compound  symmetry  case  functional  result
Ba2TiSnS6  Fm-3m  -  DFT-LDA  D(E) averaged from about 0.2 eV below to about 0.2 eV above E$_{F}$ 0.199 states/eV per atom; Voigt–Reuss–Hill shear modulus 36.95 GPa; VRH-averaged elastic modulus E 95.51 GPa; elastic stiffness constant C$_{11}$ 131.1 GPa; elastic stiffness constant C$_{12}$ 49.46 GPa; elastic stiffness constant C$_{44}$ 34.58 GPa
AgCu  P63/mmc  -  SCAN  D(E) averaged from about 0.2 eV below to about 0.2 eV above E$_{F}$ 0.263 states/eV per atom; average v$_{F}$ 8.452 10⁵ m/s
GaAl$_{4}$N$_{2}$As$_{3}$  R3m  -  DFT-LDA  D(E) averaged from about 0.2 eV below to about 0.2 eV above E$_{F}$ 0.059 states/eV per atom
Co$_{4}$Zn  I4/m  under 16 GPa pressure  r2SCAN meta-GGA  D(E) averaged from about 0.2 eV below to about 0.2 eV above E$_{F}$ 0.688 states/eV per atom; spin polarization P close to the Fermi level -60.90 %; largest atomic spin magnetic moment 1.787 Bohr magnetons